PBE predicts that GaAlSbAs (Pm) has a shear modulus (Hill average) of 32.46 GPa, a Young's modulus (Hill average) of 80.98 GPa, a highest zone-centre vibration of the computed cell of 333.6 cm⁻¹, an energy of mixing from GaAlSb2 and GaAlAs2 in the R3m structure of 32.65 meV/atom, a Poisson's ratio (Hill average) of 0.247 and a Vickers hardness (empirical estimate) of 4.901 GPa. PET-OMat-S (machine-learned potential) predicts that Ni3Sn2Bi2 (C2/m) has a shear modulus (Hill average) of 31.82 GPa, a Young's modulus (Hill average) of 84.40 GPa, a Poisson's ratio (Hill average) of 0.326, a longitudinal speed of sound in a polycrystal of 3.511 km/s, a transverse speed of sound in a polycrystal of 1.784 km/s and an elastic Debye temperature of 220.3 K. MACE-MPA-0 (machine-learned potential) predicts that tetragonal HfSnGe2O8 (I-4, No. 82) has a shear modulus (Hill average) of 71.79 GPa, a Young's modulus (Hill average) of 192.1 GPa, an elastic constant C11 of 388.8 GPa, an elastic constant C12 of 162.9 GPa, an elastic constant C13 of 122.1 GPa and an elastic constant C33 of 244.5 GPa. PET-OMat-S (machine-learned potential) gives orthorhombic LaCu2Pt3 (Cmmm, No. 65) a shear modulus (Hill average) of 54.22 GPa, a Young's modulus (Hill average) of 144.2 GPa, a highest zone-centre vibration of the computed cell of 233.8 cm⁻¹, an energy of mixing from LaCu5 and LaPt5 in the P6/mmm structure of -122.6 meV/atom, a Poisson's ratio (Hill average) of 0.330 and a longitudinal speed of sound in a polycrystal of 4.004 km/s. rVV10 predicts that trigonal ScSnGeSbTe5 (P3m1, No. 156) has a shear modulus (Hill average) of 23.34 GPa, a Young's modulus (Hill average) of 58.59 GPa, an elastic constant C11 of 73.48 GPa, an elastic constant C12 of 21.51 GPa, an elastic constant C13 of 26.98 GPa and an elastic constant C33 of 61.63 GPa. SevenNet-0 (machine-learned potential) predicts that monoclinic Sc5InN6 (C2/m, No. 12) has a shear modulus (Hill average) of 102.1 GPa, a Young's modulus (Hill average) of 260.0 GPa, a Poisson's ratio (Hill average) of 0.273, a longitudinal speed of sound in a polycrystal of 8.079 km/s, a transverse speed of sound in a polycrystal of 4.514 km/s and an elastic Debye temperature of 659.0 K. PBE gives trigonal ScGaAlN3 (P3m1, No. 156) a shear modulus (Hill average) of 74.36 GPa, a Young's modulus (Hill average) of 193.3 GPa, an elastic constant C11 of 277.6 GPa and an elastic constant C12 of 105.1 GPa. PET-OMat-S+D3(BJ) (machine-learned potential) gives monoclinic Bi4SSe5 (C2/m, No. 12) a shear modulus (Hill average) of 18.47 GPa and a Young's modulus (Hill average) of 47.33 GPa. PET-OMat-S (machine-learned potential) predicts that trigonal B6N3As2P (P31m, No. 157) has a shear modulus (Hill average) of 116.0 GPa, a Young's modulus (Hill average) of 288.4 GPa, a highest zone-centre vibration of the computed cell of 925.4 cm⁻¹ and an energy of mixing from B2NP and B2NAs in the P3m1 structure of 0.119 meV/atom. rigid-ion Morse (force field) predicts that ZnNi3TiSiO8 (R3m) has a shear modulus (Hill average) of 87.05 GPa, a Young's modulus (Hill average) of 224.6 GPa, a highest zone-centre vibration of the computed cell of 880.8 cm⁻¹, an energy of mixing from Ni4TiSiO8 and Zn4TiSiO8 in the F-43m structure of 0.026 meV/atom, a Poisson's ratio (Hill average) of 0.290 and a longitudinal speed of sound in a polycrystal of 7.478 km/s. LDA predicts that cubic CsSbO3 (Pm-3m, No. 221) has a shear modulus (Hill average) of 98.68 GPa, a Young's modulus (Hill average) of 240.0 GPa, an elastic constant C11 of 260.3 GPa, an elastic constant C12 of 80.96 GPa, an elastic constant C44 of 105.2 GPa and a Poisson's ratio (Hill average) of 0.216. MACE-MPA-0 (machine-learned potential) predicts that Sc2InGaO6 (R3) has a shear modulus (Hill average) of 71.55 GPa, a Young's modulus (Hill average) of 187.8 GPa, a highest zone-centre vibration of the computed cell of 612.0 cm⁻¹, an energy of mixing from ScInO3 and ScGaO3 in the R-3 structure of 8.323 meV/atom, a Poisson's ratio (Hill average) of 0.312 and a longitudinal speed of sound in a polycrystal of 7.086 km/s. SevenNet-l3i5 (machine-learned potential) predicts that trigonal Ca9Sn2GeO3 (P-3m1, No. 164) has a shear modulus (Hill average) of 33.26 GPa, a Young's modulus (Hill average) of 83.77 GPa, a highest zone-centre vibration of the computed cell of 305.8 cm⁻¹ and an energy of mixing from Ca3SnO and Ca3GeO in the Pm-3m structure of 0.460 meV/atom. SevenNet-l3i5 (machine-learned potential) gives monoclinic Ru4Co2Cu2Al7 (Cm, No. 8) a shear modulus (Hill average) of 53.42 GPa, a Young's modulus (Hill average) of 145.1 GPa and a Poisson's ratio (Hill average) of 0.358. SevenNet-l3i5 (machine-learned potential) gives rhombohedral Ga3Al2PAs4 (R3m, No. 160) a shear modulus (Hill average) of 31.53 GPa, a Young's modulus (Hill average) of 81.12 GPa, an elastic constant C11 of 111.1 GPa, an elastic constant C12 of 43.03 GPa, an elastic constant C13 of 35.41 GPa and an elastic constant C33 of 119.8 GPa. EAM (force field) gives cubic Fe4CoNi3Al8 (Pm-3m, No. 221) a shear modulus (Hill average) of 36.66 GPa, a Young's modulus (Hill average) of 98.07 GPa, a highest zone-centre vibration of the computed cell of 338.2 cm⁻¹, an energy of mixing from FeNiAl2 and FeCoAl2 in the Fm-3m structure of 0.132 meV/atom, a Poisson's ratio (Hill average) of 0.338 and a longitudinal speed of sound in a polycrystal of 5.328 km/s. PBE gives rocksalt BaS (Fm-3m, No. 225) a shear modulus (Hill average) of 24.47 GPa, a Young's modulus (Hill average) of 61.47 GPa, an elastic constant C11 of 90.23 GPa, an elastic constant C12 of 17.80 GPa, an elastic constant C44 of 18.74 GPa and a Poisson's ratio (Hill average) of 0.256. SevenNet-l3i5 (machine-learned potential) predicts that rhombohedral Co3PdSi4 (R3, No. 146) has a shear modulus (Hill average) of 50.84 GPa, a Young's modulus (Hill average) of 141.4 GPa, an elastic constant C11 of 295.5 GPa, an elastic constant C12 of 175.6 GPa, an elastic constant C13 of 180.0 GPa and an elastic constant C33 of 284.6 GPa. PET-OMat-S (machine-learned potential) predicts that orthorhombic PdNiGeSi (Pmc21, No. 26) has a shear modulus (Hill average) of 54.47 GPa, a Young's modulus (Hill average) of 144.6 GPa, a Poisson's ratio (Hill average) of 0.328, a longitudinal speed of sound in a polycrystal of 5.251 km/s, a transverse speed of sound in a polycrystal of 2.659 km/s and an elastic Debye temperature of 365.4 K. EAM (force field) gives orthorhombic Pt2CoNi5 (Immm, No. 71) a shear modulus (Hill average) of 67.44 GPa, a Young's modulus (Hill average) of 182.2 GPa, a highest zone-centre vibration of the computed cell of 289.9 cm⁻¹, an energy of mixing from PtNi3 and PtCo3 in the Cmmm structure of 1.682 meV/atom, a Poisson's ratio (Hill average) of 0.351 and a longitudinal speed of sound in a polycrystal of 4.690 km/s. PET-OMat-S+D3(BJ) (machine-learned potential) gives trigonal SnPt3S8 (P-3m1, No. 164) a shear modulus (Hill average) of 39.54 GPa, a Young's modulus (Hill average) of 96.76 GPa, an elastic constant C11 of 186.5 GPa, an elastic constant C12 of 53.51 GPa, an elastic constant C13 of 30.20 GPa and an elastic constant C33 of 47.43 GPa. PBE+D3 predicts that tetragonal BiAsF10 (P4/m, No. 83) has a shear modulus (Hill average) of 14.09 GPa, a Young's modulus (Hill average) of 34.79 GPa, a highest zone-centre vibration of the computed cell of 671.3 cm⁻¹ and a Poisson's ratio (Hill average) of 0.235. PBE gives MgGeN2 (P3m1) a shear modulus (Hill average) of 69.71 GPa, a Young's modulus (Hill average) of 176.8 GPa, an elastic constant C11 of 234.7 GPa, an elastic constant C12 of 88.47 GPa, an elastic constant C13 of 58.95 GPa and an elastic constant C33 of 262.8 GPa. SevenNet-0 (machine-learned potential) predicts that Hf2CN (P4/mmm) has a shear modulus (Hill average) of 129.8 GPa, a Young's modulus (Hill average) of 333.0 GPa, an energy of mixing from HfN and HfC in the Fm-3m structure of -58.03 meV/atom, a Poisson's ratio (Hill average) of 0.283, a longitudinal speed of sound in a polycrystal of 5.712 km/s and a transverse speed of sound in a polycrystal of 3.143 km/s.